Calculated properties

With PET-MAD-S 1.6 (machine-learned potential), we obtain for AlAgZn in P-6m2 a formation energy of 0.09 eV/atom.
Calculations on Ti2RhPtGa2 in P-6m2 ((0001) in-plane biaxial strain of +1.6%) with SevenNet-l3i5 (machine-learned potential) yield a lowest optical phonon at the zone centre (negative if imaginary) of 36.53 cm⁻¹.